Simulation summary

[DFT (PBEsol)] TiMo3N2 (Imm2): lattice parameter a = 4.203 angstrom, b = 4.220 angstrom, unit-cell parameter c = 7.892 angstrom, density = 8.630 g/cm^3, mean nearest-neighbour distance = 2.065 angstrom, shortest interatomic distance = 2.037 angstrom
[DFT (r2SCAN)] ZrMo2 Laves phase, point defect Nb(Mo), 25% Nb: lattice parameter a = 7.661 angstrom, average distance from the dopant site to its 6 nearest neighbors = 2.726 angstrom, relative variation of the volume per atom = 2.369 %